DFT results

| Crystal | Space group | System | Method | Remark | Result |
|---|---|---|---|---|---|
| cubic CdTe | F-43m | Shockley partial of 30° character, Burgers vector 1/6⟨112⟩, line along ⟨110⟩, glide plane (111), core structure: shuffle set, without the glide set's core column, dipole array with cores 21 Å apart | r2SCAN | not checked against measurements; the cell has little or no gap, so it may not be converged | θ_min at the Cd core 90 degrees; largest bond angle in the Cd core 130 degrees |
| cubic AsGa | F-43m | vacancy Frank partial, Burgers vector 1/3⟨111⟩, line along ⟨110⟩, fault plane (111), core structure: 5/7 ring, with every atom fourfold, dipole array with cores 17 Å apart | r2SCAN | not checked against measurements; the cell has little or no gap, so it may not be converged | θ_min at the Ga core 80 degrees; largest bond angle in the Ga core 140 degrees |